{"formula": "HfO2", "sg": "Pca21", "case": "N on O's site next to N on O's site, in its lowest form at each charge", "xc": "hybrid DFT (HSE06)", "remark": "the spin is unsure; the supercell may bias an open shell's anisotropy; not checked against measurements", "transition level above the valence band top at a hydrostatic volume change of -1.5% (+2/+1) [eV]": 2.233, "transition level above the valence band top at a hydrostatic volume change of +1.5% (+2/+1) [eV]": 2.324, "transition level above the valence band top at -2% biaxial strain in the (001) plane (+2/+1) [eV]": 2.167, "transition level above the valence band top at +2% biaxial strain in the (001) plane (+2/+1) [eV]": 2.359, "transition level above the valence band top at -1% strain under uniaxial stress along [100] (+2/+1) [eV]": 2.228, "transition level above the valence band top at +1% strain under uniaxial stress along [100] (+2/+1) [eV]": 2.321}
{"formula": "monoclinic ZrO2", "sg": "P21/c", "case": "N on O's site next to Sr on Zr's site, in its lowest form at each charge", "xc": "hybrid DFT (HSE06)", "remark": "the supercell may bias an open shell's anisotropy; not checked against measurements", "transition level above the valence band top at a hydrostatic volume change of -1.5% (+3/+2) [eV]": 1.288, "transition level above the valence band top at a hydrostatic volume change of +1.5% (+3/+2) [eV]": 1.231, "transition level above the valence band top at -2% biaxial strain in the (001) plane (+3/+2) [eV]": 1.182, "transition level above the valence band top at +2% biaxial strain in the (001) plane (+3/+2) [eV]": 1.386, "transition level above the valence band top at -1% strain under uniaxial stress along [100] (+3/+2) [eV]": 1.277, "transition level above the valence band top at +1% strain under uniaxial stress along [100] (+3/+2) [eV]": 1.242}
{"formula": "HfSiO4", "sg": "I41/amd", "case": "Ti on Hf's site next to interstitial H, in its lowest form at each charge", "xc": "hybrid DFT (HSE06)", "remark": "the pair may not be bound; the supercell may bias an open shell's anisotropy; not checked against measurements", "transition level above the valence band top at a hydrostatic volume change of -1.5% (0/-2) [eV]": 5.288, "transition level above the valence band top at a hydrostatic volume change of +1.5% (0/-2) [eV]": 5.236, "transition level above the valence band top at -2% biaxial strain in the (001) plane (0/-2) [eV]": 5.212, "transition level above the valence band top at +2% biaxial strain in the (001) plane (0/-2) [eV]": 5.299, "transition level above the valence band top at -1% strain under uniaxial stress along [100] in the most favourable orientation (0/-2) [eV]": 5.251, "transition level above the valence band top at +1% strain under uniaxial stress along [100] in the most favourable orientation (0/-2) [eV]": 5.273}
{"formula": "C", "sg": "Fd-3m", "case": "O on C's site next to Sn on C's site, in its lowest form at each charge", "xc": "hybrid DFT (HSE06)", "transition level above the valence band top at a hydrostatic volume change of -1.5% (0/-1) [eV]": 3.637, "transition level above the valence band top at a hydrostatic volume change of +1.5% (0/-1) [eV]": 3.509, "transition level above the valence band top at -2% biaxial strain in the (001) plane in the most favourable orientation (0/-1) [eV]": 3.948, "transition level above the valence band top at +2% biaxial strain in the (001) plane in the most favourable orientation (0/-1) [eV]": 3.321, "transition level above the valence band top at -1% strain under uniaxial stress along [110] in the most favourable orientation (0/-1) [eV]": 3.523, "transition level above the valence band top at +1% strain under uniaxial stress along [110] in the most favourable orientation (0/-1) [eV]": 3.433}